Simulation summary

PET-MAD-S 1.6 (machine-learned potential) gives Ti3NbO8 (C2/m, no. 12) (ε_biax = +2.4% in the (001) plane) a volume of 10.9 Å³/atom.

r²SCAN predicts that Pt3CoSi4 (Pm, no. 6) (ε_biax = +0.5% in the (001) plane) has a volume of 14.2 Å³/atom.

GGA-PBE gives TaCuAgPt (Pmmm, no. 47) a density of 14.03 g/cm³, a mean distance to the nearest neighbour of 2.744 Å, a lattice constant a of 2.846 Å, a lattice constant b of 4.693 Å, a lattice constant c of 4.851 Å and a mean distance from the Ta site to its 12 nearest neighbours of 2.889 Å.

PBE0@PBE gives a 2D form of GeBi2Se2Te2 a calculated band gap of 0.95 eV.

GGA-PBEsol predicts that NbRuSr2O6 (I4/m, no. 87) (ε_biax = -0.5% in the (001) plane) has a magnetic moment of 0.10 μB/atom.

GGA-PBE gives PbCdTe2 (R-3m) (+1% biaxial strain in the (0001) plane, other dimensions held) an energy relative to the unstrained cell of 1.635 meV/atom and a mean in-plane stress, positive in tension of 0.920 GPa.

GGA-PBE predicts that Sn2LaLiO6 (P4/mmm, no. 123) has a density of 5.878 g/cm³, a mean distance to the nearest neighbour of 2.192 Å, a lattice constant a of 4.050 Å, a lattice constant c of 8.254 Å and a mean distance from the Li site to its 12 nearest neighbours of 3.007 Å.

GGA-PBEsol gives CdZnS2 (P3m1) (+1% uniaxial strain along [0001]) a hole mass (harmonic mean over directions) of 0.431 m_e, an energy relative to the unstrained cell of 0.616 meV/atom and a uniaxial stress, positive in tension of 0.989 GPa.

r2SCAN+rVV10 predicts that NaCl-type SnSe has a formation energy of -0.44 eV/atom. Experimentally, SnSe (Pnma) has a formation enthalpy of -21.7 kcal/mol (298 K, hot-zone calorimetry).

GGA-PBE gives NiCeLaO4 (I4mm, no. 107) (remark: doubtful) a calculated band gap of 0.00 eV.

GGA-PBE predicts that ordered In0.5Al0.5P (P3m1, no. 156) (ε_biax = -0.5% in the (0001) plane) has an energy relative to the unstrained cell of 0.576 meV/atom and a mean in-plane stress, positive in tension of -0.781 GPa.

PET-OMat-S (machine-learned potential) predicts that In2Mn6CN (P4/mmm, no. 123) has a shear modulus (Hill average) of 41.48 GPa, a Young's modulus (Hill average) of 104.9 GPa, an elastic constant C11 of 127.1 GPa, an elastic constant C12 of 49.47 GPa, an elastic constant C13 of 48.20 GPa and an elastic constant C33 of 120.4 GPa.